Ti$_2$Ni$_3$Pt$_3$ intermetallic in Pmmm, No. 47 by r²SCAN → minimum nickel–platinum bond distance d$_{min}$ 2.60 angstrom, minimum titanium–nickel bond distance d$_{min}$ 2.60 angstrom
molybdenum chromium germanide (MoCr$_2$Ge) in P4$_2$/mmc, No. 131 by r²SCAN → closest Cr–Cr contact distance 2.33 angstrom, closest Mo–Mo contact distance 2.45 angstrom, minimum chromium–germanium bond distance d$_{min}$ 2.65 angstrom